Simulation summary

hydroxylated monoclinic HfO2(-111) surface bearing 2.3 terminal OH/nm² and 2.3 bridging OH/nm², after 4.6 OH/nm² were substituted by F, reaction OH(surface) + 1/2 F2(g) → F(surface) + 1/2 O2(g) + 1/2 H2(g), simulation cell with a 1.31 nm² cross-section parallel to the surface by HSE06//r2SCAN+rVV10 (remark: not checked against measurements) => mean reaction energy (from zero up to this coverage) -0.72 eV
buckled-dimer p(2×2) phase of the clean Si0.5Ge0.5 (100) face, SiCl4 adsorbed, cell footprint 1.22 nm² by HSE06-D3(BJ)//r2SCAN+rVV10 (remark: not checked against measurements; one random arrangement of the alloy) => molecular adsorption energy (negative if bound) -0.66 eV